DFT results

intermetallic NbPt$_3$ (P4/mmm) | PBEsol (remark: without LO-TO splitting) | highest zone-center phonon 234 cm⁻¹